LiBa2GaO4 (P21/m) was studied in r2SCAN shifted to the HSE06 gap, where its threshold energy for direct absorption of 1 per micrometer equals 5.30 eV, its calculated absorption threshold measured from the band-gap energy equals 0.13 eV, its threshold energy for direct absorption of 10 per micrometer equals 5.97 eV, its direct optical absorption coefficient α at λ = 589 nm equals 0.00 per μm and its η_max of an ideal 0.5 μm thick solar cell (direct transitions only) equals 0.0 %. CeCdAsO (P4/nmm) was studied in DFT (r2SCAN), where its electron effective mass in the ab plane equals 1.1 m₀ and its electron mass parallel to the c-axis equals 4.7 m₀.